DFT results

1. reaction Ru(CH2CHCHCH2)(PhEt)* + O* → Ru(CH2CHCHCH2)* + cyclo[C(CH2CH3)CH(O)CHCHCHCH]* on Ru(10-11), PhEt: ethylbenzene: rev-vdW-DF2 (remark: this method puts whole depositions too far uphill) reaction energy (each species adsorbed separately) 0.92 eV
2. bare molybdenum(110), reaction [CH3S]* + MoO2Cl2 → Cl* + [CH3S]MoO2Cl at a full inhibitor layer of methanethiol (bound by MeSH → CH3S* + ½ H2; 7.8 per nm²), surface cell area 1.54 nm²: rev-vdW-DF2//r2SCAN+rVV10 (remark: not checked against measurements) reaction energy (from the separated reactants to the adsorbed products) -0.52 eV, reaction energy (from the separated reactants to the separated products) 0.34 eV
3. amorphous SiO₂ film surface with an areal OH density of 4.1/nm², reaction [C2H3O2]* + Mo(NMe2)4 → NMe2* + [C2H3O2]Mo(NMe2)3 (Mo(NMe2)4 = tetrakis(dimethylamido)molybdenum) at a full inhibitor layer of acetic acid (bound by AcOH + OH* → C2H3O2* + H2O; 3.4 per nm²), surface cell area 1.45 nm²: HSE06-D3(BJ)//r2SCAN+rVV10 (remark: not checked against measurements; one patch of a glass that a learned potential made; the slab has a lower form) reaction energy (from the separated reactants to the adsorbed products) -0.86 eV, reaction energy (from the separated reactants to the separated products) 0.09 eV
4. reaction Ta(CH3NCH2)(N(CH3)2)* → Ta(N(CH3)2)* + CH3NCH2* on N-terminated ε-TaN(10-11): optB88-vdW//rev-vdW-DF2 (remark: this method puts whole depositions too far uphill) reaction energy (each species adsorbed separately) 0.00 eV
5. elementary step NH₂* + O* → NH* + OH* on β-Mo₂N(001) with mixed Mo/N termination: optB88-vdW//rev-vdW-DF2 (remark: not checked against measurements) reaction energy (each species adsorbed separately) 0.12 eV
6. Al(CH₃CH(CH₂)CH₃)2F → Al(CH₃CH(CH₂)CH₃)F + CH₃CH(CH₂)CH₃ (all species adsorbed, RhAl(110), Al/Rh termination): rev-vdW-DF2 (remark: this method puts whole depositions too far uphill) reaction energy (each species adsorbed separately) -0.08 eV
7. the reaction Rh(acac)2* + O* → Rh(CH3C(O)CHC(CH2)O)(acac)* + OH* on Rh(211), acac: acetylacetonate: rev-vdW-DF2 (remark: this method puts whole depositions too far uphill) reaction energy (each species adsorbed separately) -0.52 eV
8. SiBr₃CH₃* → SiBr₃* + CH₃* on Si-terminated TaSi₂(101̄2): optB88-vdW//rev-vdW-DF2 (remark: not checked against measurements) reaction energy (each species adsorbed separately) -0.50 eV
9. bare cobalt(0001), reaction [C5H7O2]* + Ru(tmm)(CO)3 → [C5H7O2]Ru(tmm)(CO)2* + CO (Ru(tmm)(CO)3 = tricarbonyl(trimethylenemethane)ruthenium) at a full inhibitor layer of acetylacetone (enol) (bound by Hacac → C5H7O2* + ½ H2; 2.7 per nm²), less one molecule per cell,, surface cell area 1.47 nm²: rev-vdW-DF2//r2SCAN+rVV10 (remark: not checked against measurements; other bonds change too) reaction energy (from the separated reactants to the adsorbed products) -1.19 eV, reaction energy (from the separated reactants to the separated products) -0.24 eV
10. bare copper(111), reaction HfI4 → HfI3* + I* at a full inhibitor layer of ethanol (bound by EtOH → C2H5O* + ½ H2; 4.7 per nm²), surface cell area 1.48 nm²: r2SCAN+rVV10 (remark: not checked against measurements; a product has no bond to the surface, and might desorb; includes a rearrangement of the surface; the inhibitors move aside, over an unknown barrier) reaction energy (from the separated reactants to the adsorbed products) -2.35 eV
11. reaction SiH2Cl2* → SiH2Cl* + Cl* on Ni/Si-terminated NiSi(111) precovered with 1.9 acac per nm², 1.54 nm² cell, acac: acetylacetonate: r2SCAN+rVV10//rev-vdW-DF2 (remark: not checked against measurements) reaction energy (each species adsorbed separately) -1.15 eV